DFT results

[HSE06 on r²SCAN geometries] low-density non-crystalline InGaZnO4 (mass density 4.75 g/cm³), O atom (neighbours Ga at 1.88 Å (which has 4 O), Ga at 1.95 Å (4 O), Ga at 2.02 Å (4 O); 1.68 Å from the defect) at an O vacancy (charge +2; the missing O was bonded to 1 In and 2 Ga; nearest metals Ga at 1.9 Å, Ga at 2.0 Å, In at 2.4 Å, Ga at 3.3 Å and Ga at 3.5 Å) (remark: such values missed their lab check; a learned potential made the glass): electric quadrupole coupling constant C_Q of the O-17 nucleus = 6.03 MHz, ηQ = 0.29
[r²SCAN on r²SCAN+rVV10 geometries] Sc_Al–V_N pair at the 180° (10-10) DW in wurtzite-phase AlN, inversion domain boundary of zigzag IDB* type, charge state +1, defect occupying (0.333, 0.667, 0) and (0.667, 0.333, 0) in paraelectric-cell coordinates, wall area per defect 93 Å², wall advancing as a flat plane (remark: not checked against measurements; uncorrected for its images' field, which can attract the wall): activation energy for the domain wall to step through the defect (easier direction) = 2.280 eV, harder-direction activation barrier for a domain-wall step across the defect = 2.378 eV, ΔE_barrier for the DW to pass the defect, overall, easier direction = 3.364 eV, highest overall energy barrier for domain-wall motion past the defect in the harder direction = 3.386 eV
[PBEsol ΔSCF on r²SCAN+rVV10 geometries] Al(111) (clean surface), C atom (bonded to 2 C and O, and to Al of the surface) of intact adsorbed acetylacetone (enol), at a coverage of 0.91/nm² (remark: its lab check passed, but had no case like this): Fermi-referenced C 1s XPS binding energy calibrated to a single measured peak = 285.63 eV
[PBE0-D3(BJ)] gas-phase reaction In(NEtMe) → InH + MeN=CHMe (remark: not checked against measurements; the saddle lies below the separated products): ΔH‡ (298 K), one step = 118.4 kJ mol⁻¹, entropy of activation at 298 K and 1 bar (one step) = 6 J/(mol K)
[HSE06 + Boltzmann transport with a constant mean free path] CuSe2 (Pa-3), r2SCAN structure (remark: not checked against measurements): three-axis-averaged transverse orbital Δρ/ρ(0) at Bℓ = 100 T nm (ℓ the mean free path) = 0.75 %, three-axis-averaged transverse orbital Δρ/ρ(0) at Bℓ = 1000 T nm (ℓ the mean free path) = 23 %, orbital Δρ/ρ (B ∥ I, three-axis average, Bℓ = 100 T nm) = 0.32 %, orbital Δρ/ρ (B ∥ I, three-axis average, Bℓ = 1000 T nm) = 5.2 %
[optB88-vdW//rev-vdW-DF2] Si-terminated IrSi(011) with an adsorbed P atom (axes b < a < c) (remark: the same calculation in rev-vdW-DF2 missed its lab check): formation energy w.r.t. PH3(g) + H2(g) = -0.62 eV
[r2SCAN] AsGa (F-43m), ordered substitutional alloy with P occupying 1/8 of the As sites, F-43m Ga8As7P cell, zero net charge, [111] tensile loading, transverse and shear stresses relaxed: d_min(Ga–P) at peak stress (neighbor pairs of the unstrained lattice) = 2.4 Å, maximum Ga–P bond length at peak stress (bonds as defined in the unstrained crystal) = 2.81 Å, d_min(Ga–As) at peak stress (neighbor pairs of the unstrained lattice) = 2.46 Å, maximum Ga–As bond length at peak stress (bonds as defined in the unstrained crystal) = 2.83 Å
[RPBE//rev-vdW-DF2] Mo(CH3COCHCOCH3)2 adsorbed on the (110) face of molybdenum, acac: acetylacetonate (remark: the same calculation in rev-vdW-DF2 missed its lab check): formation energy relative to Mo(s), CH4(g), H2O(g) and H2(g) = 11.01 eV
[r²SCAN+rVV10] Zn/W co-doped zinc-blende AlN (6.25% Zn and 2.08% W, as fractions of cation sites), no applied stress, one SQS realization with cell contents Al44Zn3WN48: effective coordination number of nitrogen = 3.9, mean bond length of nitrogen atoms = 1.895 Å
[ωB97X-D3(BJ)] gaseous GaH2(OEt), name: ethoxodihydridogallium: center–ligand internuclear distance R(Ga–H) = 1.562 Å, distance between Ga and O = 1.783 Å, hydrogen–gallium–hydrogen angle = 129 deg, minimum bond angle θ(H–Ga–O) = 115 deg, ∠(H–Ga–O)_max = 116 deg
[HSE06-D3(BJ)//r²SCAN+rVV10] 6-fold site of α-AlF3(01-12), ligand transfer F* + SiCl4 → Cl* + SiFCl3, which hands Cl to a top Al atom (originally bonded to 6 F; already with 2 Cl in place of as many F), cell area 1.92 nm² (remark: not checked against measurements; other bonds change too; the ligand ends on another atom): ΔEr from isolated reactants to desorbed products = 0.49 eV
[ωB97M-V//PBE0-D3(BJ)] gas-phase reaction Rh(iPr-amd)(cod) → Rh(cod) + iPr-amd, cod: 1,5-cyclooctadiene, iPr-amd: N,N'-diisopropylacetamidinato (remark: not checked against measurements): bond dissociation enthalpy (BDE) at 298 K = 376.5 kJ mol⁻¹, Gibbs energy change on reaction at 298 K and 1 bar = 310 kJ mol⁻¹, Gibbs energy change on reaction at 500 K and 1 bar = 263 kJ mol⁻¹, Gibbs energy change on reaction at 700 K and 1 bar = 215 kJ mol⁻¹